* orthorhombic Sc2TaMn in Imm2: DFT-PBEsol N(E) within ~0.2 eV of EF 0.869 states/eV per atom, average Fermi velocity 2.699 10⁵ m/s, GH 57.74 GPa, isotropic Young's modulus in the Voigt–Reuss–Hill (VRH) scheme 147.1 GPa, VRH Poisson's ratio 0.274, vL (polycrystal) 4.952 km/s
* orthorhombic LaYNi4Si4 in Cmmm: optB88-vdW N(E) within ~0.2 eV of EF 0.696 states/eV per atom
* Cu5AgSe in P4/mmm: HISS N(E) within ~0.2 eV of EF 0.187 states/eV per atom
* 2Ha-TaSe2, +2.4% axial strain along [1-100] at fixed cross-section: rev-vdW-DF2 N(E) within ~0.2 eV of EF 0.835 states/eV per atom
* tetragonal V2N in P4_2/mnm: DFT (r2SCAN) N(E) within ~0.2 eV of EF 0.861 states/eV per atom
* ZrTe2 in P63mc, +3.6% uniaxial strain along [11-20], other dimensions held: r2SCAN+D3(BJ) N(E) within ~0.2 eV of EF 0.205 states/eV per atom, energy difference ΔE with respect to the unstrained lattice 8.698 meV atom⁻¹, uniaxial stress σ (positive in tension) 2.436 GPa
* orthorhombic Zr3W in Immm: DFT-PBEsol N(E) within ~0.2 eV of EF 1.170 states/eV per atom, average Fermi velocity 3.734 10⁵ m/s
* tetragonal SrNiSn2Ge in I4mm: DFT (r2SCAN) N(E) within ~0.2 eV of EF 0.291 states/eV per atom, GH 36.46 GPa, isotropic Young's modulus in the Voigt–Reuss–Hill (VRH) scheme 93.17 GPa, C11 114.3 GPa, C12 45.43 GPa, C13 47.14 GPa
* tetragonal HfZrTi2Ni2Ru2 in P-4m2: hybrid DFT (HSE06) N(E) within ~0.2 eV of EF 0.657 states/eV per atom, GH 43.89 GPa, isotropic Young's modulus in the Voigt–Reuss–Hill (VRH) scheme 122.0 GPa, C11 256.0 GPa, C12 139.9 GPa, C13 163.9 GPa
* hexagonal Sc2S in P6_3mc: MS0 N(E) within ~0.2 eV of EF 0.921 states/eV per atom
* Ag7Al in Fm-3m: r2SCAN+SOC N(E) within ~0.2 eV of EF 0.191 states/eV per atom
* trigonal PdTe2 in P-3m1: GW (G0W0 from PBE) N(E) within ~0.2 eV of EF 0.432 states/eV per atom, average Fermi velocity 5.738 10⁵ m/s